Calculated properties

Calculations on the reaction MoI4(g) + 4/3 BH3(g) → Mo(s) + 4/3 BI3(g) + 2 H2(g) with rev-vdW-DF2 (remark: this method missed its lab check, putting depositions too far uphill) yield a reaction energy from total electronic energies of -1.32 eV, a thermodynamic driving force as ΔG of reaction at 200 °C, each gas at 1 bar of -1.79 eV, a thermodynamic driving force as ΔG of reaction at 300 °C, each gas at 1 bar of -1.86 eV and a thermodynamic driving force as ΔG of reaction at 400 °C, each gas at 1 bar of -1.93 eV.

With RPBE//rev-vdW-DF2, we obtain for the reaction Ru(Me-amd)2(CO)2(g) + 2/5 (CH3)3CNH2(g) → Ru(s) + 16/5 CH3NHCHCH2(g) + 2 CO(g) + 3/5 N2(g) (Me-amd: N,N'-dimethylacetamidinate) (remark: this method missed its lab check, putting depositions too far uphill) a reaction energy from total electronic energies of 2.72 eV, a thermodynamic driving force as ΔG of reaction at 200 °C, each gas at 1 bar of -0.68 eV, a thermodynamic driving force as ΔG of reaction at 300 °C, each gas at 1 bar of -1.33 eV and a thermodynamic driving force as ΔG of reaction at 400 °C, each gas at 1 bar of -1.98 eV.